Computed values

1. PdSnSe2 (space group Pmn21), (101) surface: RPBE RPBE adsorption energy of O 1.48 eV, E_ads of CO (RPBE) -0.26 eV, O adsorption energy minus CO adsorption energy (RPBE) 1.738 eV
2. Ti3Ta2MoB4 (space group Amm2): RPBE (remark: −2.89 eV and −2.50 eV on other faces) RPBE adsorption energy of O -3.051 eV